SiCl4 adsorbed on bare bixbyite In2O3(111), coverage 0.56 per nm², reacted: split into SiCl3 (on O) and Cl (on In), 1 Si-Cl bond opened
functional: r²SCAN+rVV10
remark: not checked against measurements; other products may be lower
ΔE_ads, reactive, from the gas phase (exothermic < 0): -3.28 eV

rutile polymorph of TiO2, (001) film strained to 50% of the lattice mismatch with MoO2, space group I-4, ideal rutile axes with a ≤ b
functional: DFT (PBEsol)
remark: not checked against measurements
cell length a: 4.719 angstrom
lattice parameter b: 4.719 angstrom
unit-cell dimension c: 2.902 angstrom
cell volume divided by the number of formula units: 32.31 Å3

bare W(110), reaction MoO2Cl2 → MoO2Cl* + Cl* at a full inhibitor layer of acetylacetone (enol) (bound by Hacac → C5H7O2* + ½ H2; 2.7 per nm²), 1.48 nm² cell
functional: optB88-vdW//r²SCAN+rVV10
remark: not checked against measurements; the top may be a constrained point on the way into the layer
ETS relative to the separated reactants: 0.18 eV

reaction Ir(Cp)* → Ir(cyclo[CCHCHCHCH])* + H* on Ir(111)
functional: harmonic transition-state theory on r²SCAN+rVV10//rev-vdW-DF2
remark: the same calculation in rev-vdW-DF2 missed its lab check on barriers
log₁₀ of the forward rate constant kf (s⁻¹) at 200 °C: -2.0
log₁₀ of the forward rate constant kf (s⁻¹) at 300 °C: 0.4
log₁₀ of the forward rate constant kf (s⁻¹) at 400 °C: 2.2
log10 of the reverse rate coefficient in s⁻¹ per surface site at 300 °C, for unit coverages of the reacting species: 5.5

non-crystalline SiO2 with 4.1 surface OH groups per square nanometer, full inhibitor layer of isopropanol (bound by iPrOH → C3H7O* + H*, opening a bond of the surface), in-plane cell area 1.45 nm², areal density of 1.4 molecules/nm²
functional: optB88-vdW//r²SCAN+rVV10
remark: r2SCAN+rVV10 missed its lab check on layers' densities and losses; one more molecule would fit; one patch of a glass that a learned potential made; sensitive to the site; the slab has a lower form; this layer may not form
mean reaction energy per molecule: -1.40 eV

the gas-phase dissociative electron attachment e⁻ + AlH2(OSiMe3) → AlH2 + OSiMe3⁻
functional: ωB97M-V//ωB97X-D3(BJ)
remark: not checked against measurements
thermochemical onset at 0 K: 2.93 eV

amorphous HfO2 with 6.7 OH per nm², reaction Hf(NMe2)4 → HfC8H24N4(H)* (in which the surface's O-H bond parts, with what it took from the surface in brackets; Hf(NMe2)4 = tetrakis(dimethylamido)hafnium) at a full inhibitor layer of hexamethyldisilazane (bound by SiMe3(NHSiMe3) + H* → SiC3H9* + SiC3H11N; 2.5 per nm²), less one molecule per cell,, 1.19 nm² cell, gas at 10 Pa
functional: transition-state theory on rev-vdW-DF2//r²SCAN+rVV10
remark: not checked against measurements; a product has no bond to the surface, and might desorb; one patch of a glass that a learned potential made; the product can fall back, so it assumes a further step that takes 1 s; with estimated vibrations
log10 of the net rate per site in s⁻¹ at 150 °C, ignoring competing reactions: -13.1
log10 of the net rate per site in s⁻¹ at 250 °C, ignoring competing reactions: -14.6
log10 of the net rate per site in s⁻¹ at 350 °C, ignoring competing reactions: -15.6

wurtzite-type AlN with lithium substituted on 4.17% and vanadium on 4.17% of the cation sites, unstressed, one Al44Li2V2N48 SQS, +P to −P along the lowest unconstrained path located, 48 f.u. switched
functional: DFT (LDA)
remark: not checked against measurements
ferroelectric switching energy barrier: 84.7 meV per formula unit

unmodified copper (111), ordered monolayer of the thiol C7H8S (R-SH → RS* + ½ H2, R = benzyl), molecules packed at 4.55 per nm², 2 to a cell
functional: rev-vdW-DF2
remark: this kind of calculation missed its lab check; without the metal adatoms that real thiolates bind
monolayer thickness (top atom of the uncoated surface to top atom of the molecules, excluding H): 7.1 angstrom

low-density a-InGaZnO4 model with ρ = 5.53 g·cm⁻³, O atom (neighbours Zn at 1.96 Å (which has 4 O), Zn at 2.14 Å (4 O), In at 2.14 Å (6 O), In at 2.21 Å (3 O); 2.95 Å from the defect) at an O vacancy (charge 0; the missing O was bonded to 2 In and 1 Zn; nearest metals In at 1.6 Å, In at 1.9 Å, Zn at 3.4 Å, Zn at 3.4 Å and Zn at 3.5 Å)
functional: r²SCAN ΔSCF
remark: not checked against measurements; a learned potential made the glass
oxygen 1s core-level binding energy minus its mean value in the film without defects: -0.11 eV

bare Ru(0001) slab, reaction RuO4 → RuO3* + O* at a full inhibitor layer of acetylacetone (enol) (bound by Hacac → C5H7O2* + ½ H2; 2.5 per nm²), at a gas pressure of 10 Pa, in a 1.57 nm² simulation cell
functional: transition-state theory on rev-vdW-DF2//r²SCAN+rVV10
remark: not checked against measurements; the inhibitors move aside, over an unknown barrier; with estimated vibrations
common logarithm of the rate coefficient for the reverse process (per second) at 250 °C: 2.4
log10 of the reaction probability per surface collision at 250 °C: 0.0

otherwise adsorbate-free Si(001)(2×1), band of the Ge-Cl stretch of Cl bonded to Ge (one mode per cell) at the reacting site before the step H* + Cl* → HCl(g) (at neighbouring atoms of two dimers in one row (Si-H and Ge-Cl)), 2.4 nm² surface cell
functional: rev-vdW-DF2
remark: not checked against measurements
IR intensity per cell with the field normal to the surface: 16 km/mol